DFT results

1. V2ZnN (P63/mmc, No. 194), neutral Va_V center, periodic cell with 32 atoms: HSE06 hybrid DFT DOS near EF (about ±0.4 eV) 0.439 states/eV per atom
2. Y9Al3SO2 (P-3m1, No. 164): vdW-DF2 DOS near EF (about ±0.4 eV) 0.710 states/eV per atom, mixing energy relative to Y3AlO and Y3AlS in the Pm-3m structure 6.604 meV per atom